Computed values

Within r2SCAN meta-GGA, Ti3GaCN in P-3m1 is found to have a computed VBM–CBM gap of 0.0 eV.
SrCa3(CO3)4 in R32 was studied in r2SCAN meta-GGA, where its computed VBM–CBM gap equals 5.5 eV.
SrC2 in Immm was studied in HSE06 hybrid DFT, where its computed VBM–CBM gap equals 3.9 eV.
CsRbSSiTe₂ in C2/m was studied in HSE06 hybrid DFT, where its computed VBM–CBM gap equals 2.8 eV.
HgO₆Pb₂S in C2 was studied in HSE06 hybrid DFT, where its computed VBM–CBM gap equals 3.9 eV.
Experiment gives Ca2Nb2O7 (phase not stated) a band gap of 4.3 eV (powder). Ca₂Nb₂O₇ in P-1 was studied in HSE06 hybrid DFT, where its computed VBM–CBM gap equals 5.7 eV.
Mg3PdPt2 in P4/mmm was studied in r2SCAN meta-GGA, where its computed VBM–CBM gap equals 0.0 eV.
Within HSE06 hybrid DFT, AuPCl4 in P21/c is found to have a computed VBM–CBM gap of 3.0 eV.
Within HSE06 hybrid DFT, K2BaOsO4 in I-4m2 is found to have a computed VBM–CBM gap of 1.6 eV.
Within r2SCAN meta-GGA, GaIrPtZn in Pmmm is found to have a computed VBM–CBM gap of 0.0 eV.
Ag₂BaF₆Mg in P2₁/c was studied in HSE06 hybrid DFT, where its computed VBM–CBM gap equals 4.2 eV.
Within HSE06 hybrid DFT, Cl₄FeMn in C2/m is found to have a computed VBM–CBM gap of 3.2 eV.
Within r2SCAN meta-GGA, AgAs₂Y in P4/nmm is found to have a computed VBM–CBM gap of 0.0 eV.
C₁₆H₃₂O₄ in P-1 was studied in HSE06 hybrid DFT, where its computed VBM–CBM gap equals 6.5 eV.
Within r2SCAN meta-GGA, Zr3NiIr2GaAl2 in Amm2 is found to have a computed VBM–CBM gap of 0.0 eV.
Within r2SCAN+rVV10, C₇H₁₂O₄ in C2 is found to have a computed VBM–CBM gap of 4.5 eV.
T-CuLa₂O₄ in I4/mmm was studied in HSE06 hybrid DFT, where its computed VBM–CBM gap equals 2.8 eV.
Within HSE06 hybrid DFT, C₇H₆N₂S₂ in P2₁/c is found to have a computed VBM–CBM gap of 3.5 eV.
Within HSE06 hybrid DFT, F₆RbW in P-1 is found to have a computed VBM–CBM gap of 2.0 eV.
BaCaSb in P4/nmm was studied in r2SCAN+rVV10, where its computed VBM–CBM gap equals 0.0 eV.
LaO₈PaSi₂ in I-4m2 was studied in HSE06 hybrid DFT, where its computed VBM–CBM gap equals 4.5 eV.
Ca₂GaIn₃Ir₂ in Cm was studied in r2SCAN meta-GGA, where its computed VBM–CBM gap equals 0.0 eV.
Cs₃Cu₂P₂Rb in Pm was studied in HSE06 hybrid DFT, where its computed VBM–CBM gap equals 1.4 eV.
Within HSE06 hybrid DFT, GeP₂Sr₂ in P2₁/c is found to have a computed VBM–CBM gap of 1.0 eV.